First-principles data

1. VCr3C4 [Pmmm]: DFT (PBE) mean density of states in a window of roughly ±0.4 eV centred on E_F 0.856 states/eV per atom, spin polarization P close to the Fermi level 34.09 %, max. atomic spin moment m_s 1.239 μB
2. NbMoS4 [P-6m2, #187], Bi dopant on a Mo site, 1/4 substitution: PBE+D3(BJ) (remark: doubtful) mean density of states in a window of roughly ±0.4 eV centred on E_F 0.516 states/eV per atom
3. Hf2ZrSe5Te, neutral Te on the Se site (site 3 of 5) in a sheet, 27-site supercell: DFT (PBE) (remark: doubtful) mean density of states in a window of roughly ±0.4 eV centred on E_F 0.157 states/eV per atom
4. CsCl-type ScAg: DFT (PBE) (remark: doubtful: the average over energy may be far from the value at the Fermi level itself, and can even change the other way) mean density of states in a window of roughly ±0.4 eV centred on E_F 1.004 states/eV per atom
5. Y2PCl3 [P4/mmm, #123], neutral Cl self-interstitial, 24-site supercell: DFT (PBEsol) mean density of states in a window of roughly ±0.4 eV centred on E_F 0.154 states/eV per atom
6. TaRuCo2 [P4/mmm, #123]: DFT (PBEsol) mean density of states in a window of roughly ±0.4 eV centred on E_F 1.065 states/eV per atom
7. WGeSi [Amm2, #38], Sn dopant on a Ge site (next to 1 Ge, 4 Si and 5 W), 25% Sn-doped: PW91 mean density of states in a window of roughly ±0.4 eV centred on E_F 0.225 states/eV per atom
8. La2Pt3AuSi4 [Amm2, #38]: DFT-LDA mean density of states in a window of roughly ±0.4 eV centred on E_F 0.382 states/eV per atom
9. Pt3Au [Cmmm, #65]: DFT (PBEsol) mean density of states in a window of roughly ±0.4 eV centred on E_F 1.083 states/eV per atom
10. Pt2NiCu9 [P4/mmm, #123], Au dopant on a Cu site (site 4 of 4), 11.1% Au-doped: DFT-LDA (remark: doubtful) mean density of states in a window of roughly ±0.4 eV centred on E_F 0.449 states/eV per atom
11. Fe3PdN [Pm-3m]: r2SCAN meta-GGA mean density of states in a window of roughly ±0.4 eV centred on E_F 0.649 states/eV per atom, spin polarization P close to the Fermi level -76.90 %, max. atomic spin moment m_s 2.826 μB
12. Ti2SeS [Imm2, #44]: SCAN mean density of states in a window of roughly ±0.4 eV centred on E_F 0.289 states/eV per atom
13. ZrSn3AsTe7 [Cm, #8], pair in the close arrangement: DFT (PBEsol) (remark: doubtful: the cells may differ in a second way, such as a distortion that only some of them made, so their differences needn't come from the stated change) mean density of states in a window of roughly ±0.4 eV centred on E_F 0.256 states/eV per atom, E_int of the pair (< 0 for attraction) -1.363 eV
14. ZrWS3Se [P3m1, #156], neutral S on the Se site, 24-site supercell: GFN1-xTB (tight binding) (remark: doubtful: it relaxed to a cell whose proportions differ from the given one's by over 8%) mean density of states in a window of roughly ±0.4 eV centred on E_F 0.265 states/eV per atom
15. copper, substitutional Au dopant, 1/27 substitution: DFT (PBE) mean density of states in a window of roughly ±0.4 eV centred on E_F 0.284 states/eV per atom
16. AgSe [F-43m, #216]: DFT (PBEsol) mean density of states in a window of roughly ±0.4 eV centred on E_F 0.787 states/eV per atom
17. ZrTiSi2 [Pmc21, #26]: DFT (PBE) mean density of states in a window of roughly ±0.4 eV centred on E_F 0.371 states/eV per atom
18. palladium, substitutional Cu dopant, 1/27 substitution: optB88-vdW (remark: doubtful) mean density of states in a window of roughly ±0.4 eV centred on E_F 1.475 states/eV per atom
19. TiPtSe4 [P-3m1], neutral Se vacancy (next to 3 Pt), 24-atom cell: r2SCAN+rVV10 mean density of states in a window of roughly ±0.4 eV centred on E_F 0.325 states/eV per atom
20. PtPd3Ge2Si2 [Pm, #6]: SCAN mean density of states in a window of roughly ±0.4 eV centred on E_F 0.249 states/eV per atom
21. CrW3C2N2 [Fmm2], neutral Cr-on-W antisite (next to 4 C and 2 N), under -2.4% of biaxial strain in the (001) plane (on the ordered crystal's own axes), 24-atom cell: DFT (PBE) mean density of states in a window of roughly ±0.4 eV centred on E_F 0.377 states/eV per atom
22. IrAl [R-3m]: LAK (remark: doubtful) mean density of states in a window of roughly ±0.4 eV centred on E_F 0.217 states/eV per atom
23. W2TiSnS8 [C2/m, #12]: r2SCAN+D3(BJ) mean density of states in a window of roughly ±0.4 eV centred on E_F 0.389 states/eV per atom
24. Ni3IrSi4 [Pm, #6], Al dopant on a Si site (site 2 of 4), 25% Al-doped: DFT (PBE) mean density of states in a window of roughly ±0.4 eV centred on E_F 0.293 states/eV per atom
25. BaCuZnAs2 [I-4m2]: optB88-vdW mean density of states in a window of roughly ±0.4 eV centred on E_F 0.400 states/eV per atom
26. FePt2Ni [P4/mmm]: DFT (PBEsol) mean density of states in a window of roughly ±0.4 eV centred on E_F 1.150 states/eV per atom, spin polarization P close to the Fermi level -39.53 %, max. atomic spin moment m_s 3.021 μB
27. MoCoAl10 [R-3, #148], Ga dopant on a Co site, 1/4 substitution: DFT (PBE) mean density of states in a window of roughly ±0.4 eV centred on E_F 0.467 states/eV per atom
28. ZrWO4 [F222, #22]: DFT (PBEsol) mean density of states in a window of roughly ±0.4 eV centred on E_F 0.410 states/eV per atom
29. NbTi3C4 [Pmmm], N substituting for C (site 3 of 3), 1 in 16: DFT (PBEsol) mean density of states in a window of roughly ±0.4 eV centred on E_F 0.275 states/eV per atom
30. rock-salt hafnium nitride, O dopant on a N site, 1/16 substitution: vdW-DF-cx mean density of states in a window of roughly ±0.4 eV centred on E_F 0.291 states/eV per atom
31. ZrCo2 [Fd-3m, #227], Sc dopant on a Zr site, 1/8 substitution: SCAN mean density of states in a window of roughly ±0.4 eV centred on E_F 1.190 states/eV per atom
32. cubic double perovskite Ba2CaOsO6: DFT-LDA mean density of states in a window of roughly ±0.4 eV centred on E_F 0.519 states/eV per atom, spin polarization P close to the Fermi level 23.55 %, max. atomic spin moment m_s 0.679 μB